r²SCAN run on O vacancy close to the o-Hf0.5Zr0.5O2(100)/a-SiO2 heterointerface, 5.9 Å into the orthorhombic Hf0.5Zr0.5O2 from interface 1, total charge +2, reaction: H in the O vacancy + H on a nearby anion → the vacancy + H2 (remark: one path at one site in one model; the reactants have a lower arrangement; only H's modes are counted; not checked against measurements) finished: zero-point energy correction to the forward activation energy, with hydrogen = -0.091 eV, ΔZPE of the forward barrier for D = -0.064 eV, ΔZPE‡_rev (H) = -0.058 eV, zero-point vibrational energy correction to the reverse activation barrier, deuterium isotope = -0.041 eV, zero-point energy of the products minus that of the reactants, with hydrogen = -0.033 eV, ZPE correction to the reaction energy (D) = -0.024 eV